Calculated properties

| formula | symmetry | system | theory | remark | result |
|---|---|---|---|---|---|
| Nd3Au3Bi4 | I-43d | (110) surface, ending in half a plane of Bi over NdAu, from the bulk band edges | r²SCAN+rVV10 | 4f levels left out | electron affinity χ 4.01 eV |
| GaN | - | Cu replacing Ga | r²SCAN with HSE06 band edges | - | PL FWHM (300 K, electron capture, initial charge 0) 0.40 eV |
| tetragonal ordered ZnGe$_{0.5}$Si$_{0.5}$P$_{2}$ | I-4, tetragonal | Li replacing Zn, 2c position, (x, y, z) = (0, 0.5, 0.25), growth chemical potentials minimizing the defect's E$_{form}$ | r²SCAN with HSE06 band edges | - | formation energy (charge 0, Fermi level at VBM) 1.33 eV; formation energy (charge -1, Fermi level at VBM) 1.36 eV |
| β-CaCr$_{2}$O$_{4}$ | - | (100)-oriented surface, terminated by Ca over O, from the bulk band edges | r²SCAN+U | - | ionization potential 3.83 eV |
| hexagonal Zr$_{6}$FeSb$_{2}$ | P-62m, hexagonal | (11-20)-oriented surface, terminated by 2 Zr over FeSb$_{2}$ and, on the other side, terminated by Zr over 2 Zr | r2SCAN meta-GGA | - | average surface energy 1.51 J/m2; directionally averaged mean tensile surface stress f 0.7 N/m |
| triclinic FeVO$_{4}$·H$_{2}$O | P-1, triclinic | (010)-oriented surface, terminated by H (out of OH) over O, H, O (out of OH) and Fe | r²SCAN+U | - | surface energy γ 0.43 J/m2 |
| tetragonal scheelite LuNbO$_{4}$ | - | (101)-oriented surface, terminated by O over Lu | r2SCAN meta-GGA | - | surface energy γ 1.25 J/m2 |
| HfSb | P213 | (110) surface, ending in Sb over HfSb | r2SCAN meta-GGA | - | work function φ 4.55 eV |
| monoclinic BaBi$_{2}$B$_{4}$O$_{10}$ | P2$_{1}$/c, monoclinic | F replacing O, 4e site at (0.44, 0.12, 0.41), most favorable growth conditions for the defect | r²SCAN with HSE06 band edges | - | formation energy (charge +1, Fermi level at VBM) -1.89 eV; formation energy (charge 0, Fermi level at VBM) 1.59 eV; formation energy (charge -1, Fermi level at VBM) 5.91 eV |
| monoclinic ZrO$_{2}$ | - | complex formed by the Zr vacancy and Si replacing Zr | HSE06 hybrid DFT | Si_Zr–v_Zr(-4) may not be converged; some electrons of Si_Zr(-2) may be the host's own; v_Zr can rearrange into a lower defect | association energy (Fermi level at the conduction band minimum, isolated defects minus complex) 1.28 eV |
| cubic ordered Zr$_{0.125}$Ti$_{0.875}$N | Fm-3m, cubic | dilute O replacing N | r2SCAN meta-GGA | with a chemical potential of -2.92 eV for the replaced atom | enthalpy of solution from the pure element -4.68 eV |
| hexagonal Ti$_{5}$Sn$_{3}$ | P6$_{3}$/mcm, hexagonal | (10-12)-oriented surface, terminated by Sn over Ti | r2SCAN meta-GGA | - | surface energy γ 1.48 J/m2 |
| orthorhombic IO$_{2}$F | P2$_{1}$2$_{1}$2$_{1}$, orthorhombic | (100)-oriented surface, terminated by F over I and O, from the bulk band edges | r²SCAN+rVV10 | - | ionization potential 7.17 eV |
| monoclinic Ca$_{2}$LaNbO$_{6}$ | Pc, monoclinic | O vacancy, site 2a: 0.39 0.43 0.19 | HSE06 hybrid DFT | further charges may be stable | double donor level (2+/+) above E$_{v}$ 3.63 eV; double donor level (2+/+) below E$_{c}$ 1.47 eV; donor level (+/0) above E$_{v}$ 4.28 eV; donor level (+/0) below E$_{c}$ 0.82 eV |
| monoclinic Tm(OH)$_{2}$Cl | P2$_{1}$/m, monoclinic | (001)-oriented surface, terminated by Cl over H, from the bulk band edges | r²SCAN+rVV10 | 4f levels left out | electron affinity χ 2.40 eV |
| Sr2PdO3 | Immm | (101) surface, ending in Sr over O | r2SCAN meta-GGA | - | isotropic part of the surface stress tensor (positive for tension) 0.5 N/m |
| monoclinic Sr$_{13}$Al$_{6}$Si$_{8}$O | C2/m, monoclinic | (100)-oriented surface, terminated by 2 Sr over Sr | r2SCAN meta-GGA | - | isotropic part of the surface stress tensor (positive for tension) 1.0 N/m |
| monoclinic InAl$_{2}$Sb$_{3}$ | Cc, monoclinic | - | r²SCAN+rVV10 with HSE06 band edges | - | n-type doping limit below the CBM 0.10 eV |
| monoclinic ordered Ga$_{0.25}$Al$_{0.75}$N | Cm, monoclinic | (10-1)-oriented surface, terminated by GaAlN$_{2}$ over Al$_{2}$N$_{2}$, from the bulk band edges | HSE06 hybrid DFT | - | electron affinity χ 1.71 eV |
| sinoite (Si$_{2}$ON$_{2}$) | - | W replacing Si | r²SCAN with HSE06 band edges | - | PL FWHM (300 K, electron capture, initial charge +1) 0.75 eV |
| Sr2FeUO6 | P21/c | (010) surface, ending in O over O | r²SCAN+U | - | surface relaxation Δz of the outer O atoms (relative to the slab center, outward positive) -0.22 Å |
| L12-ordered Fe$_{3}$Pt | - | vacancy-mediated Fe self-diffusion, path: the easiest | r²SCAN on a learned potential's paths | - | activation energy for migration 0.50 eV |
| CaBiO3 | R3 | - | r2SCAN meta-GGA | - | enthalpy of formation -2.02 eV per atom |
| orthorhombic Ca$_{2}$ZrO$_{4}$ | Pbam, orthorhombic | Ca vacancy | r²SCAN with HSE06 band edges | further charges may be stable | double acceptor level (−/2−) above E$_{v}$ 1.20 eV; double acceptor level (−/2−) below E$_{c}$ 4.27 eV |